Rb2Ba3Ta2W2O15 (space group P-3m1, No. 164) by r2SCAN meta-GGA -> volume per atom 14.7 Å^3/atom
Cs4Pd (space group Im-3m, No. 229) by r²SCAN+rVV10 -> volume per atom 64.2 Å^3/atom
Ru3Ir (space group P63/mmc) by r2SCAN meta-GGA -> volume per atom 13.7 Å^3/atom
Fe12GaSi3 (space group R-3m, No. 166) by r2SCAN meta-GGA -> volume per atom 11.4 Å^3/atom
HfTeS (space group C2/m, No. 12) by r²SCAN+rVV10 -> volume per atom 26.8 Å^3/atom
TiW3Re2 (space group P-3m1, No. 164) by r2SCAN meta-GGA -> volume per atom 15.4 Å^3/atom
Nd3Ga5O12 (space group Ia-3d) by r2SCAN meta-GGA -> volume per atom 12.3 Å^3/atom
AuInSiTe4 (space group I-4, No. 82) by r2SCAN meta-GGA -> volume per atom 32.0 Å^3/atom